First-principles data

a (010)-oriented TiVO4 surface (Cmmm) (6.5 Å thick layer) was studied in AM05, where its magnetic moment equals 0.2 Bohr magnetons per atom.

a (111)-oriented L12 Fe3Ga surface (Pm-3m) (4.2 Å thick layer) was studied in PBEsol, where its magnetic moment equals 1.8 Bohr magnetons per atom.

Within PBEsol, Mn2P (P-62m) is found to have a magnetic moment of 1.1 Bohr magnetons per atom.

Within LDA, the (10-10) surface of NiPt (R-3m) (4.6 Å film) is found to have a magnetic moment of 0.5 Bohr magnetons per atom.

a (001)-oriented B20 manganese monosilicide surface (4.5 Å thick layer) was studied in PBE, where its magnetic moment equals 1.1 Bohr magnetons per atom.

CoCu (P2/m) was studied in r²SCAN, where its magnetic moment equals 0.9 Bohr magnetons per atom.

a (010)-oriented Cd2MnS3 surface (Imm2) (12.1 Å thick layer) was studied in PBE, where its magnetic moment equals 0.8 Bohr magnetons per atom.

a (100)-oriented FeCo2Ni2 surface (C2/m) (14.2 Å thick layer) was studied in r²SCAN, where its magnetic moment equals 1.6 Bohr magnetons per atom.